First-principles data

| Formula | Symmetry | observed | Method | Result |
|---|---|---|---|---|
| gamma-Ba4Ta2O9 | P63/m | - | DFT-r2SCAN | mean linear thermal expansion (200 K) 4.7 ppm/K; mean linear thermal expansion (300 K) 5.6 ppm/K; mean linear thermal expansion (400 K) 6.0 ppm/K; mean linear thermal expansion (500 K) 6.3 ppm/K; mean linear thermal expansion (700 K) 6.5 ppm/K; mean linear thermal expansion (1000 K) 6.7 ppm/K |
| indium aluminum arsenide In7AlAs8 | F-43m | - | r2SCAN+rVV10 | mean linear thermal expansion (100 K) 2.0 ppm/K; mean linear thermal expansion (200 K) 4.3 ppm/K; mean linear thermal expansion (300 K) 5.0 ppm/K; mean linear thermal expansion (400 K) 5.3 ppm/K; mean linear thermal expansion (500 K) 5.4 ppm/K; mean linear thermal expansion (700 K) 5.5 ppm/K |
| zircon-type NbBO4 | - | - | DFT-r2SCAN | mean linear thermal expansion (200 K) 2.3 ppm/K; mean linear thermal expansion (300 K) 3.4 ppm/K; mean linear thermal expansion (400 K) 4.2 ppm/K; mean linear thermal expansion (500 K) 4.7 ppm/K; mean linear thermal expansion (700 K) 5.2 ppm/K; mean linear thermal expansion (1000 K) 5.6 ppm/K |
| Ga2TeS2 | I41md | - | r2SCAN+rVV10 | mean linear thermal expansion (100 K) 5.3 ppm/K; mean linear thermal expansion (200 K) 8.0 ppm/K; mean linear thermal expansion (300 K) 8.9 ppm/K; mean linear thermal expansion (400 K) 9.3 ppm/K; mean linear thermal expansion (500 K) 9.5 ppm/K; mean linear thermal expansion (700 K) 9.7 ppm/K |
| 3R-NbS2 | - | - | r2SCAN+rVV10 | mean linear thermal expansion (1000 K) 8.6 ppm/K; mean linear thermal expansion (1300 K) 8.4 ppm/K |
| Cu3SbSe4 | I-42m | - | DFT-r2SCAN | mean linear thermal expansion (1000 K) 12.3 ppm/K; mean linear thermal expansion (1300 K) 12.6 ppm/K |
| chalcopyrite ZnSiP2 | - | linear thermal expansion coefficient = 4.4 10⁻⁶/K (chalcopyrite, polycrystal, 298 K) | DFT-r2SCAN | mean linear thermal expansion (100 K) 1.5 ppm/K; mean linear thermal expansion (200 K) 4.1 ppm/K; mean linear thermal expansion (300 K) 5.4 ppm/K; mean linear thermal expansion (400 K) 6.0 ppm/K; mean linear thermal expansion (500 K) 6.3 ppm/K; mean linear thermal expansion (700 K) 6.6 ppm/K |
| chalcopyrite BeSnAs2 | - | - | DFT-r2SCAN | mean linear thermal expansion (1000 K) 7.9 ppm/K; mean linear thermal expansion (1300 K) 8.0 ppm/K |
| nickel platinum silicide Ni3PtSi4 | P21/m | - | DFT-r2SCAN | mean linear thermal expansion (1000 K) 10.7 ppm/K |
| η-carbide Mo3Co3C | - | - | DFT-r2SCAN | mean linear thermal expansion (100 K) 5.5 ppm/K; mean linear thermal expansion (200 K) 8.0 ppm/K; mean linear thermal expansion (300 K) 8.9 ppm/K; mean linear thermal expansion (400 K) 9.4 ppm/K; mean linear thermal expansion (500 K) 9.6 ppm/K; mean linear thermal expansion (700 K) 9.9 ppm/K |
| Gd2Ru2O7 | Fd-3m | - | DFT-r2SCAN | mean linear thermal expansion (1000 K) 9.2 ppm/K; mean linear thermal expansion (1300 K) 9.3 ppm/K |
| strontium nickel scandium oxide Sr3NiScO6 | C2/c | - | r2SCAN+U | mean linear thermal expansion (100 K) 5.8 ppm/K; mean linear thermal expansion (200 K) 10.0 ppm/K; mean linear thermal expansion (300 K) 11.7 ppm/K; mean linear thermal expansion (400 K) 12.5 ppm/K; mean linear thermal expansion (500 K) 12.9 ppm/K; mean linear thermal expansion (700 K) 13.3 ppm/K |
| wolframite InTaO4 | - | - | DFT-r2SCAN | mean linear thermal expansion (100 K) 1.2 ppm/K; mean linear thermal expansion (200 K) 2.9 ppm/K; mean linear thermal expansion (300 K) 4.1 ppm/K; mean linear thermal expansion (400 K) 4.7 ppm/K; mean linear thermal expansion (500 K) 5.1 ppm/K; mean linear thermal expansion (700 K) 5.5 ppm/K |
| η-carbide-type Ti3Cu3O | - | - | DFT-r2SCAN | mean linear thermal expansion (1000 K) 10.0 ppm/K; mean linear thermal expansion (1300 K) 9.8 ppm/K |
| B2 IrAl | Pm-3m | - | DFT-r2SCAN | mean linear thermal expansion (100 K) 4.1 ppm/K; mean linear thermal expansion (200 K) 6.7 ppm/K; mean linear thermal expansion (300 K) 7.6 ppm/K; mean linear thermal expansion (400 K) 8.0 ppm/K; mean linear thermal expansion (500 K) 8.2 ppm/K; mean linear thermal expansion (700 K) 8.4 ppm/K |
| hafnium nickel silicide HfNi2Si2 | I4/mmm | - | DFT-r2SCAN | mean linear thermal expansion (100 K) 5.1 ppm/K; mean linear thermal expansion (200 K) 7.9 ppm/K; mean linear thermal expansion (300 K) 9.0 ppm/K; mean linear thermal expansion (400 K) 9.5 ppm/K; mean linear thermal expansion (500 K) 9.8 ppm/K; mean linear thermal expansion (700 K) 10.0 ppm/K |
| lanthanum palladium oxide La2Pd2O5 | P42/m | - | DFT-r2SCAN | mean linear thermal expansion (1000 K) 10.2 ppm/K; mean linear thermal expansion (1300 K) 10.3 ppm/K |
| beta-MoGe2 | - | - | DFT-r2SCAN | mean linear thermal expansion (1000 K) 10.2 ppm/K; mean linear thermal expansion (1300 K) 10.3 ppm/K |
| hexagonal Mn3Sn | - | - | DFT-r2SCAN | mean linear thermal expansion (100 K) 11.5 ppm/K; mean linear thermal expansion (200 K) 15.5 ppm/K; mean linear thermal expansion (300 K) 16.5 ppm/K; mean linear thermal expansion (400 K) 16.8 ppm/K; mean linear thermal expansion (500 K) 17.0 ppm/K; mean linear thermal expansion (700 K) 17.1 ppm/K |
| lanthanum germanide LaGe | Cmcm | - | DFT-r2SCAN | mean linear thermal expansion (100 K) 11.3 ppm/K; mean linear thermal expansion (200 K) 13.4 ppm/K; mean linear thermal expansion (300 K) 13.9 ppm/K; mean linear thermal expansion (400 K) 14.1 ppm/K; mean linear thermal expansion (500 K) 14.2 ppm/K |
| niobium selenide Nb3Se4 | P63/m | - | DFT-r2SCAN | mean linear thermal expansion (1000 K) 10.0 ppm/K; mean linear thermal expansion (1300 K) 10.2 ppm/K |
| GeTe2 | I-42d | - | r2SCAN+rVV10 | mean linear thermal expansion (100 K) 9.3 ppm/K; mean linear thermal expansion (200 K) 9.7 ppm/K; mean linear thermal expansion (300 K) 9.8 ppm/K; mean linear thermal expansion (400 K) 9.8 ppm/K; mean linear thermal expansion (500 K) 9.8 ppm/K; mean linear thermal expansion (700 K) 9.9 ppm/K |
| Ba2MgGe2O7 | P-421m | - | DFT-r2SCAN | mean linear thermal expansion (100 K) 4.9 ppm/K; mean linear thermal expansion (200 K) 7.3 ppm/K; mean linear thermal expansion (300 K) 8.5 ppm/K; mean linear thermal expansion (400 K) 9.1 ppm/K; mean linear thermal expansion (500 K) 9.5 ppm/K; mean linear thermal expansion (700 K) 9.9 ppm/K |
| intermetallic SmAg2In | Fm-3m | - | DFT-r2SCAN | mean linear thermal expansion (100 K) 15.4 ppm/K; mean linear thermal expansion (200 K) 17.2 ppm/K; mean linear thermal expansion (300 K) 17.6 ppm/K; mean linear thermal expansion (400 K) 17.7 ppm/K; mean linear thermal expansion (500 K) 17.8 ppm/K; mean linear thermal expansion (700 K) 17.9 ppm/K |
| hexagonal Al4SiC4 | - | linear thermal expansion coefficient = 6.2 10⁻⁶/K | DFT-r2SCAN | mean linear thermal expansion (200 K) 3.1 ppm/K; mean linear thermal expansion (300 K) 4.7 ppm/K; mean linear thermal expansion (400 K) 5.8 ppm/K; mean linear thermal expansion (500 K) 6.4 ppm/K; mean linear thermal expansion (700 K) 7.0 ppm/K; mean linear thermal expansion (1000 K) 7.4 ppm/K |
| tantalum iron boride TaFeB | P-62m | - | DFT-r2SCAN | mean linear thermal expansion (100 K) 2.5 ppm/K; mean linear thermal expansion (200 K) 4.7 ppm/K; mean linear thermal expansion (300 K) 5.9 ppm/K; mean linear thermal expansion (400 K) 6.5 ppm/K; mean linear thermal expansion (500 K) 6.8 ppm/K; mean linear thermal expansion (700 K) 7.0 ppm/K |
| rhombohedral LaAlO3 | R-3c | linear thermal expansion coefficient = 10 10⁻⁶/K (rhombohedral perovskite, approximate value) | DFT-r2SCAN | mean linear thermal expansion (100 K) 3.4 ppm/K; mean linear thermal expansion (200 K) 6.3 ppm/K; mean linear thermal expansion (300 K) 8.0 ppm/K; mean linear thermal expansion (400 K) 8.9 ppm/K; mean linear thermal expansion (500 K) 9.4 ppm/K; mean linear thermal expansion (700 K) 9.9 ppm/K |
| wurtzite CdTe | - | - | r2SCAN+rVV10 | mean linear thermal expansion (1000 K) 4.9 ppm/K; mean linear thermal expansion (1300 K) 4.9 ppm/K |
| WC-type RuB | - | - | DFT-r2SCAN | mean linear thermal expansion (1000 K) 7.1 ppm/K; mean linear thermal expansion (1300 K) 7.3 ppm/K |
| TaW7 | P4/mmm | - | DFT-r2SCAN | mean linear thermal expansion (1000 K) 4.5 ppm/K; mean linear thermal expansion (1300 K) 4.5 ppm/K |
| manganese vanadium oxide Mn3V2O8 | Cmce | - | r2SCAN+U | mean linear thermal expansion (1000 K) 9.7 ppm/K |
| YAB (YAl3(BO3)4) | - | linear thermal expansion coefficient = 3.88 10⁻⁶/K (single crystal, along a) | DFT-r2SCAN | mean linear thermal expansion (100 K) 0.7 ppm/K; mean linear thermal expansion (200 K) 2.9 ppm/K; mean linear thermal expansion (300 K) 4.3 ppm/K; mean linear thermal expansion (400 K) 5.1 ppm/K; mean linear thermal expansion (500 K) 5.6 ppm/K; mean linear thermal expansion (700 K) 6.2 ppm/K |